First-principles data

* TiIrSi2 (space group P21/m, no. 11), (001) facet, t_film = 6.0 Å: r²SCAN work function φ 5.0 eV
* WMoSSe3 (space group P3m1, no. 156), I incorporated on the S sublattice (I_S), site fraction 1/4: PBE+D3(BJ) substitution energy E_sub 1.8 eV
* Cu3Zn2Pd (space group P-3m1, no. 164): GGA-PBEsol N(E) within ~0.4 eV of EF 0.314 states/eV per atom, G_Hill 32.79 GPa, Hill Young's modulus EH 91.70 GPa, frequency of the highest optical mode at Γ in the computed cell 238.7 1/cm, directionally averaged bare plasma frequency 7.856 eV, in-plane Drude plasma frequency 8.313 eV
* Ga7P4As3 (space group R3, no. 146), In incorporated on the Ga sublattice (In_Ga) (site 1 of 3), site fraction 1/14: HSE06@PBE theoretical width of the largest electronic gap close to EF 1.934 eV, theoretical energy gap between occupied and unoccupied states 1.934 eV
* ordered AlAs0.75Sb0.25 (space group Cm, no. 8), (010) facet, t_film = 4.1 Å: r²SCAN IP 5.8 eV
* wurtzite BN, (10-10) facet, t_film = 13.2 Å: GGA-PBEsol E_vac − E_CBM 2.7 eV [experiment: BN (cubic, F-43m): electron affinity = -0.3 eV]
* AlCl3 (space group C2/m), sheet, 1 layer: rev-vdW-DF2 IP 8.1 eV
* zinc-blende CdTe (space group F-43m), Sb substituting for Te, 1 in 16: GGA-PBE a 6.613 Å, mean dopant–neighbour distance over the 4 closest atoms 2.787 Å, relative variation of the volume per atom -0.232 %
* wurtzite AlAs (space group P63mc, no. 186), (10-10) facet, t_film = 14.0 Å: HSE03 theoretical band gap Eg 2.0 eV [experiment: bulk AlAs (F-43m): band gap = 2.16 eV (298 K)]
* Co3Cu (space group I4/mmm, no. 139), (100) facet, t_film = 5.2 Å: GGA-PBEsol N(E) within ~0.2 eV of EF 1.390 states/eV per atom, spin polarization near the Fermi level -75.46 %, largest local magnetic moment (spin contribution) 1.792 μ_B
* CoFe (space group Cmmm, no. 65), (100) facet, t_film = 4.2 Å: r²SCAN N(E) within ~0.2 eV of EF 0.594 states/eV per atom, spin polarization near the Fermi level -62.23 %, largest local magnetic moment (spin contribution) 3.152 μ_B
* LiSbTe2 (space group P-3m1, no. 164), (11-20) facet, t_film = 6.4 Å: GGA-PBE surface energy σ 0.5 J m⁻²